ZrNb3C2N2 (No. 156) / SevenNet-0 (machine-learned potential) / elastic tensor component C44 67.44 GPa / polycrystalline Poisson's ratio ν (Hill average) 0.318 / longitudinal sound velocity vl (polycrystalline) 7.151 km/s / polycrystalline transverse sound velocity 3.698 km/s / elastic-constant Debye temperature TD 540.4 K